First-principles data

monoclinic Cu3P2O8 in P21/c, No. 14 was studied in r²SCAN, where its nearest neighbours (P–O) equals 1.51 Å and its nearest neighbours (Cu–O) equals 1.89 Å.
triclinic C7H10I2N2OSe in P-1, No. 2 was studied in r2SCAN+rVV10, where its nearest neighbours (H–I) equals 2.55 Å and its nearest neighbours (I–I) equals 2.94 Å.
Within r²SCAN, tetragonal Zn7PdSr2 in P-4m2, No. 115 is found to have a nearest neighbours (Pd–Zn) of 2.55 Å, a nearest neighbours (Zn–Zn) of 2.55 Å and a nearest neighbours (Sr–Zn) of 3.33 Å.
Within r²SCAN, tetragonal MgLa2Ba in P4mm, No. 99 is found to have a nearest neighbours (La–Mg) of 3.43 Å, a nearest neighbours (La–La) of 3.66 Å and a nearest neighbours (Ba–Mg) of 3.76 Å.
Sc2HfZr4Ti in P4/mmm was studied in r²SCAN, where its nearest neighbours (Sc–Zr) equals 3.16 Å, its nearest neighbours (Zr–Ti) equals 3.16 Å and its nearest neighbours (Sc–Hf) equals 3.18 Å.
Within r2SCAN+U, monoclinic UCsCl4 in C2/c, No. 15 is found to have a nearest neighbours (U–Cl) of 2.87 Å and a nearest neighbours (Cs–Cl) of 3.54 Å.
Nb3IrPt2 in P4/mmm was studied in r²SCAN, where its nearest neighbours (Nb–Ir) equals 2.78 Å, its nearest neighbours (Nb–Nb) equals 2.82 Å and its nearest neighbours (Pt–Pt) equals 2.82 Å.
Within r²SCAN, monoclinic DyTb2K3O6 in C2/m, No. 12 is found to have a nearest neighbours (Dy–O) of 2.31 Å, a nearest neighbours (Tb–O) of 2.32 Å and a nearest neighbours (K–O) of 2.78 Å.